First-principles data

## a free-standing (001) film of 6 cation layers cut from brookite (Pbca) TiO2, indexed on a 9.2 × 5.4 × 5.1 Å cell, with 5 H2O taken up on each face per 50 Å² cell
PBEsol on r2SCAN+rVV10 geometries results
remark: not checked against measurements; these methods wrongly put other TiO2 phases below rutile
relative energy (bulk P42/mnm rutile plus free H2O at 0 K taken as zero): -177.3 meV per cation
E_rel of the parent bulk (ref. bulk rutile, P42/mnm): -41.9 meV per cation

## freestanding rutile-type GeO2 (P42/mnm) nanosheet with (110) faces and a thickness of 4 cation layers, (2×1) cell, 4 H2O(ads)/36 Å² on each side
r2SCAN on r2SCAN+rVV10 geometries results
remark: not checked against measurements
relative energy (bulk P42/mnm rutile plus free H2O at 0 K taken as zero): -199.9 meV per cation